DFT results

Nb₈Ru (101) (I4/mmm), 12.3 Å film / hybrid DFT (HSE06) / E_vac − EF: 3.6 eV
Rh₂In₂Sn (101) (P4/mbm), 11.4 Å film / DFT (LDA) / E_vac − EF: 4.5 eV
Sc₅Co₄Pd (110) (P4/mmm), 4.3 Å film / DFT-PBEsol / E_vac − EF: 3.3 eV
ZrTiGeSi3 (C2), (100) surface, 4.3 Å film / DFT (LDA) / E_vac − EF: 4.2 eV
La2BiTe (I41/amd), (101) surface, 11.6 Å film / DFT (LDA) / E_vac − EF: 3.5 eV
Zr₂Ni₂Sb (100) (P4/mbm), 10.2 Å film / DFT (r2SCAN) / E_vac − EF: 3.5 eV
SrAu₂Sn₂ (010) (P2₁/m), 9.2 Å film / MS1 (remark: doubtful: the cells may differ in a second way, such as a distortion that only some of them made, so their differences needn't come from the stated change) / E_vac − EF: 3.9 eV
YCu₄As₂ (001) (P4₂/mnm), 9.7 Å film / DFT-PBEsol / E_vac − EF: 4.2 eV
MnGaB (110) (Cmmm), 11.1 Å film / HSEsol / E_vac − EF: 4.5 eV
La₃Pd₂Si₂N₃ (100) (I4/mmm), 5.8 Å film / hybrid DFT (HSE06) / E_vac − EF: 2.7 eV
ZrTiSn (001) (P4/nmm), 7.7 Å film / DFT (r2SCAN) / E_vac − EF: 3.6 eV
SrScHfPt₂ (100) (I4̄m2), 6.8 Å film / mBEEF / E_vac − EF: 3.5 eV
AuAg4, (001) film, about 10 Å thick ({100} on the underlying cubic axes) / DFT (r2SCAN) (remark: doubtful) / E_vac − EF: 4.2 eV
Sc₄HfRu (110) (P4/mmm), 4.5 Å film / DFT (r2SCAN) / E_vac − EF: 3.4 eV
Nb₄Ru (100) (C2/m), 12.9 Å film / DFT (r2SCAN) / E_vac − EF: 3.5 eV
MgAg₃ (0001) (P6₃/mmc), 9.5 Å film / DFT (r2SCAN) (remark: doubtful) / E_vac − EF: 4.3 eV
La₅GaSe₄ (100) (I4/m), 14.4 Å film / HISS / E_vac − EF: 2.4 eV
CaAuInGa (C2/m), (100) surface, 10.4 Å film / SOGGA / E_vac − EF: 3.1 eV
LaNbMnGe₂ (100) (I4̄m2), 4.0 Å film / rev-vdW-DF2 / E_vac − EF: 3.9 eV
Zr6B2CS3 (C2/m), (100) surface, 7.5 Å film / DFT (r2SCAN) / E_vac − EF: 3.6 eV
BaCuSi (P-6m2), (11-20) surface, 12.3 Å film / TM / E_vac − EF: 2.9 eV
Hf4ZrCo5 (P4/mmm), (110) surface, 4.4 Å film / DFT (r2SCAN) (remark: doubtful) / E_vac − EF: 3.9 eV
MgLaY (100) (I4mm), 9.4 Å film / DFT-PBEsol / E_vac − EF: 3.0 eV
CaY₃Zr₂N₆ (100) (C2/m), 21.3 Å film / HSE12s / E_vac − EF: 2.3 eV